Computed values

r²SCAN+rVV10 and r²SCAN predicts that MgHgZn2Se4 (I-42m) has a second-order elastic constant C11 of 73.7 GPa, a second-order elastic constant C12 of 50.7 GPa, a second-order elastic constant C13 of 51.4 GPa, a second-order elastic constant C33 of 80.4 GPa, a second-order elastic constant C44 of 28.0 GPa and a second-order elastic constant C66 of 30.7 GPa.
r²SCAN+U and HSE06 gives CrP2O7 (P21, monoclinic) a second-order elastic constant C46 of -22.0 GPa.
DFT (r2SCAN) predicts that CaLaMgTaO6 (Pc) has a second-order elastic constant C46 of 2.6 GPa.
DFT (r2SCAN) predicts that ZnAlON (Pmc21, orthorhombic) has a second-order elastic constant C11 of 298 GPa, a second-order elastic constant C12 of 126 GPa, a second-order elastic constant C13 of 99.4 GPa, a second-order elastic constant C22 of 265 GPa, a second-order elastic constant C23 of 84.7 GPa and a second-order elastic constant C33 of 287 GPa.